First-principles data

crystal	symmetry	case	measured	functional	workfunction [eV]
Ag3 Li1 (111)	#221	-	-	r2SCAN	4.01
Cd1 In1 (201)	#123	-	-	r2SCAN+rVV10	3.98
B4 Mg1 Sc1 (0001)	#191	-	-	r2SCAN	3.43
Co6 Mg1 Si6 (10-11)	#191	spin polarization neglected	-	r2SCAN	4.47
Al2 Co1 (111)	#225	spin polarization neglected	-	PBEsol	4.29
Cu3 Mn1 (102)	#123	-	-	r2SCAN	4.67
NiAs-type PtSb (10-10)	-	-	-	r2SCAN	4.61
Hf1 Pt4 Ti1 Zn2 (113)	#123	-	-	PBEsol	4.63
S2 Zr9 (010)	#14	-	-	PBEsol	3.46
Li8 Sb1 (01-11)	#164	-	-	r2SCAN	2.76
L10 PtHg (201)	-	-	-	PBEsol	4.70
B2 C1 Ta2 (01-15)	#166	-	-	r2SCAN	4.10
Co1 Re1 Tb1 (001)	#74	-	-	r2SCAN	3.38
Ge1 Pb3 Tm5 (110)	#12	-	-	r2SCAN	3.58
Ti (0001)	#166	-	Ti (hcp, P63/mmc): work function 4.45 eV ((0001) face)	r2SCAN+D4	4.55
Ge2 Sc1 (130)	#63	-	-	r2SCAN	4.18
La2Mg	I4/mmm	(103) surface	-	r2SCAN	3.20
Cu3 Na2 Se3 (021)	#63	-	-	r2SCAN+rVV10	4.90
B3 K1 Si1 (0001)	#166	-	-	r2SCAN+rVV10	2.36
Au2 Ta1 (001)	#139	-	-	r2SCAN+rVV10	5.26
Ca2 In1 Pb1 (110)	#225	-	-	r2SCAN	3.40
F1 Na4 (010)	#63	-	-	r2SCAN	1.74
Ge2 La5 Pb2 (010)	#64	-	-	r2SCAN	2.62
Ge1 Ni3 (0001)	#194	spin polarization neglected	-	r2SCAN	4.96
B1 Ge2 Os3 Sc3 (101)	#62	-	-	r2SCAN	3.42
Y9Bi2Te8	R-3m	(0001) surface	-	r2SCAN+rVV10	4.86
Mo2 Tc1 (21-32)	#164	-	-	r2SCAN+rVV10	4.33
In1 Sn1 (100)	#123	-	-	r2SCAN+rVV10	4.07
AlB2-type ZrB2 (10-12)	#191	-	ZrB2 (P6/mmm): work function 3.67 eV (extrapolated to 0 K; increases linearly with temperature, thermionic emission)	r2SCAN	3.85
Al1 Sc4 Si1 Tc2 (101)	#123	-	-	r2SCAN	3.56
P2 Sc1 Sn1 (10-14)	#166	-	-	r2SCAN	4.36
Ba4 In1 O12 Sb2 Sn1 (0001)	#166	-	-	PBEsol	5.04